At the r²SCAN+U level, a randomly substituted solid solution of Ba3MnVO8 (R-3m) shows a cell volume per atom of 16 Å3/atom.
At the DFT (r2SCAN) level, the tetragonal Zn2GaPN4 (001) surface (I-4) (terminated by a half-occupied layer of N, with ZnP beneath) shows a workfunction of 6.5 eV.
At the DFT (r2SCAN) level, migration of the Si interstitial in rhombohedral lanthanum aluminum oxide (R-3c) (rhombohedral, net charge +4) (remark: r2SCAN's barrier changed by +0.31 eV from the smaller supercell to the larger, so it may not be converged in the cell's size) shows a ΔEm for 3D migration of 0.95 eV.
At the r²SCAN+rVV10 with HSE06 band edges level, S-site O (O(S)) in rock-salt strontium sulphide (Fm-3m) shows an ε(0/+) − Ev of 0.19 eV and an Ec − ε(0/+) of 3.26 eV.